- Y3Sc4AlN8 in Pm, No. 6: PET-OMat-S (machine-learned potential) lowest zone-center optical phonon frequency (negative if imaginary) 105.4 cm-1
- LiSbZr2O6 in P4/mmm, No. 123: GGA-PBE lowest zone-center optical phonon frequency (negative if imaginary) -246.1 cm-1